Crystal	Space group	System	Theory	Remark	Ideal strength (true stress, limited by phonon instability) [GPa]	Engineering strain at which the crystal first becomes unstable in tension [%]
LiF	Fm-3m	in tension along [110], other stresses relaxed	r²SCAN	not checked against measurements; approximate; only a few wavevectors were tested	11.8	12.6